Simulation summary

We ran HSE06 on a gold-on-molybdenum substitution (Au_Mo) in MoB (C2/c) (1 in 14) and found that its ΔE_sub is 3.9 eV.